Computed values

LaBiO2Se (P21/m) was studied in MACE-MPA-0 (machine-learned potential), where its shear modulus (Hill average) equals 20.81 GPa, its Young's modulus (Hill average) equals 56.83 GPa, its Poisson's ratio (Hill average) equals 0.366, its longitudinal speed of sound in a polycrystal equals 3.718 km/s, its transverse speed of sound in a polycrystal equals 1.711 km/s and its elastic Debye temperature equals 206.6 K.

Within r²SCAN, delafossite AgAlO2 (R-3m) (+1% biaxial strain in the (0001) plane, other dimensions held) is found to have a mean distance to the nearest neighbour of 1.975 Å, a shortest distance from O to its first shell of neighbours of 1.929 Å and a longest distance from O to its first shell of neighbours of 2.114 Å.